Computed values

| crystal | symmetry | system | theory | remark | result |
|---|---|---|---|---|---|
| In8N3As5 | I-4m2 | - | DFT (r2SCAN) | - | average DOS within approximately ±0.4 eV of the Fermi level 0.192 states/eV per atom |
| La2AgAl7 | P-4m2 | neutral lanthanum-on-aluminum antisite defect (site 2 of 5), supercell of 40 atoms | r2SCAN+D3(BJ)-ATM+SOC | - | average DOS within approximately ±0.4 eV of the Fermi level 0.375 states/eV per atom |
| V6RhGa | Pm-3 | - | HSEsol | - | average DOS within approximately ±0.4 eV of the Fermi level 0.669 states/eV per atom |
| TiS (titanium(II) sulfide) | P-6m2 | iodine substitutional on sulfur, 1-in-27 replacement | hybrid DFT (HSE06) | - | average DOS within approximately ±0.4 eV of the Fermi level 0.168 states/eV per atom |
| Pd2In3 | P-3m1 | tin substitutional on palladium, 16.7% Sn doping | hybrid DFT (HSE06) | - | average DOS within approximately ±0.4 eV of the Fermi level 0.303 states/eV per atom |
| Ca2Rh3P | R-3m | nickel substitutional on rhodium, 1-in-12 replacement | hybrid DFT (HSE06) | - | average DOS within approximately ±0.4 eV of the Fermi level 0.350 states/eV per atom |
| GaGeSb | P-3m1 | - | hybrid DFT (HSE06) | - | average DOS within approximately ±0.4 eV of the Fermi level 0.051 states/eV per atom |
| MgAu6Zn5 | C2/m | - | SCAN+rVV10 | - | average DOS within approximately ±0.4 eV of the Fermi level 0.231 states/eV per atom |
| La2IrRh3Ga4 | C222 | strontium substitutional on lanthanum, 1-in-6 replacement | optB88-vdW | - | average DOS within approximately ±0.4 eV of the Fermi level 0.491 states/eV per atom |
| Pd3AgHg3 | C2/m | - | WC | - | average DOS within approximately ±0.4 eV of the Fermi level 0.279 states/eV per atom |
| CrPt5As | P4/mmm | neutral platinum vacancy (12-fold site), supercell of 28 atoms | HLE17 | - | average DOS within approximately ±0.4 eV of the Fermi level 0.730 states/eV per atom; spin polarisation near the Fermi level 54.28 %; net spin magnetization integrated over the cell 15.87 Bohr magnetons; highest spin magnetic moment among all atomic sites 3.873 Bohr magnetons |
| FeMnAl2 | P4/mmm | zinc substitutional on iron, 1-in-8 replacement | DFT (r2SCAN) | doubtful | average DOS within approximately ±0.4 eV of the Fermi level 0.504 states/eV per atom; spin polarisation near the Fermi level -38.30 %; net spin magnetization integrated over the cell 27.54 Bohr magnetons; highest spin magnetic moment among all atomic sites 3.566 Bohr magnetons |
| Ti5In2Sn | I4/mmm | - | DFT (r2SCAN) | - | average DOS within approximately ±0.4 eV of the Fermi level 0.961 states/eV per atom |
| NpSi2 | C2/c | Nb substituting for Np, 1 in 8 | DFT (r2SCAN) | doubtful: the cell isn't fully relaxed | average DOS within approximately ±0.4 eV of the Fermi level 0.627 states/eV per atom; spin polarisation near the Fermi level -1.76 %; net spin magnetization integrated over the cell 4.109 Bohr magnetons; highest spin magnetic moment among all atomic sites 3.735 Bohr magnetons |
| Y5SnSe4 | I4/m | tellurium substitutional on selenium, 1-in-12 replacement | OFR2 | - | average DOS within approximately ±0.4 eV of the Fermi level 0.431 states/eV per atom |
| PtPdSn4 | P4/mmm | neutral palladium self-interstitial, supercell of 24 atoms | rev-vdW-DF2 | - | average DOS within approximately ±0.4 eV of the Fermi level 0.429 states/eV per atom |
| W2Cu5Pt7Ni2 | I-42m | - | DFT (r2SCAN) | - | average DOS within approximately ±0.4 eV of the Fermi level 0.665 states/eV per atom |
| SnTe2 (tin ditelluride) | P6_3mc | antimony substitutional on tellurium (site 1 of 2), 1-in-16 replacement | optB88-vdW | - | average DOS within approximately ±0.4 eV of the Fermi level 0.619 states/eV per atom |
| inverse perovskite Ca3TlN | - | neutral calcium-on-thallium antisite defect, supercell of 40 atoms | WC | doubtful | average DOS within approximately ±0.4 eV of the Fermi level 0.636 states/eV per atom |
| Co6Pd | R-3m | - | DFT-LDA | - | average DOS within approximately ±0.4 eV of the Fermi level 1.183 states/eV per atom; spin polarisation near the Fermi level -51.25 %; highest spin magnetic moment among all atomic sites 1.673 Bohr magnetons |
| ScNi2Ge3 | Fmmm | cobalt substitutional on nickel (5-fold site), 1-in-8 replacement | BEEF-vdW | - | average DOS within approximately ±0.4 eV of the Fermi level 0.546 states/eV per atom |
| A15 V3Sn | - | silver substitutional on vanadium, 1-in-24 replacement | AM05 | - | average DOS within approximately ±0.4 eV of the Fermi level 1.146 states/eV per atom |
| Nb5Si3 (pentaniobium trisilicide) | I4/mcm | gold substitutional on niobium (11-fold site), 10% Au doping | DFT (r2SCAN) | - | average DOS within approximately ±0.4 eV of the Fermi level 0.419 states/eV per atom |
| Hf5Sb4 | I4/m | - | DFT-LDA | - | average DOS within approximately ±0.4 eV of the Fermi level 0.871 states/eV per atom |
| MnNi2Zn | P4/mmm | neutral manganese vacancy, supercell of 32 atoms | DFT (r2SCAN) | - | average DOS within approximately ±0.4 eV of the Fermi level 0.384 states/eV per atom; spin polarisation near the Fermi level -2.18 %; net spin magnetization integrated over the cell 34.03 Bohr magnetons; highest spin magnetic moment among all atomic sites 3.809 Bohr magnetons |
| RuAgO3 | Pmmm | neutral Ru vacancy, 30-atom cell | DFT (r2SCAN) | - | average DOS within approximately ±0.4 eV of the Fermi level 0.426 states/eV per atom |
| Sc4PdZnAl2 | R-3m | - | r2SCAN-L | - | average DOS within approximately ±0.4 eV of the Fermi level 0.658 states/eV per atom |
| ZrCu2Ga | Fm-3m | - | DFT-LDA | - | average DOS within approximately ±0.4 eV of the Fermi level 0.305 states/eV per atom |
| Hf4InSn | P4/mcc | - | DFT (PBEsol) | - | average DOS within approximately ±0.4 eV of the Fermi level 0.753 states/eV per atom |
| Ru5Rh | C2/m | - | DFT (r2SCAN) | - | average DOS within approximately ±0.4 eV of the Fermi level 0.856 states/eV per atom |
| Hf5Si3 | P6_3/mcm | iron substitutional on silicon, 16.7% Fe doping | DFT-LDA | - | average DOS within approximately ±0.4 eV of the Fermi level 0.765 states/eV per atom; spin polarisation near the Fermi level -0.39 %; net spin magnetization integrated over the cell 0.524 Bohr magnetons; highest spin magnetic moment among all atomic sites 0.501 Bohr magnetons |
| ScBiRu2O6 | R3 | neutral oxygen vacancy (3-fold site), supercell of 30 atoms | DFT (r2SCAN) | doubtful: the average over energy may be far from the value at the Fermi level itself, and can even change the other way | average DOS within approximately ±0.4 eV of the Fermi level 0.677 states/eV per atom |